| Crystal | Case | Method | Remark | Quadrupole coupling C_Q of ¹¹⁵In [MHz] | Field-gradient asymmetry η |
|---|---|---|---|---|---|
| amorphous InGaZnO4 | In atom (neighbours O at 2.09, 2.17, 2.19, 2.20 and 2.20 Å; nearest metal Zn at 2.89 Å; 2.5 Å from the defect) at an O vacancy (charge +2; the missing O was bonded to 2 In and 1 Ga; nearest metals Ga at 2.4 Å, In at 2.5 Å, In at 2.5 Å, Ga at 3.0 Å and Zn at 3.1 Å) | r2SCAN | such values missed their lab check, which had only other elements; a learned potential made the glass | 273 | 0.48 |